Calculated properties

Within r2SCAN on HSE06 geometries, a N$_{\mathrm{O}}$-Sb$_{\mathrm{Sn}}$ pair in rutile SnO$_2$ (P4$_2$/mnm) (charge +1, spin 1/2, about Cs symmetry, nucleus: O with 3 Sn at 2.06 to 2.08 Å, 2.94 Å from the atom with the most spin, mean of 2 alike) (remark: in a test radical the isotropic part was over 25% off the all-electron value) is found to have a ¹⁷O isotropic hyperfine coupling constant of -2.10 MHz and an A$_{dip}$(¹⁷O) (A∥ = A$_{iso}$ + 2A_dip) of -2.89 MHz.
Within rev-vdW-DF2, the splitting of H$_2$* into 2 H* on Al$_3$Sc(111) terminated by both Al and Sc, with N(CH$_3$)$_2$ precoverage of 4.3 per nm² (cell cross-section 1.16 nm^2) (remark: this method missed its lab check on clean surfaces' barriers) is found to have a forward barrier E$_a$,fwd, referenced to the adsorbed reactant of 0.53 eV, an E$_{TS}$ − E(separately adsorbed products) of 0.81 eV and an E$_{TS}$ − E(gas-phase reactant) of 0.21 eV.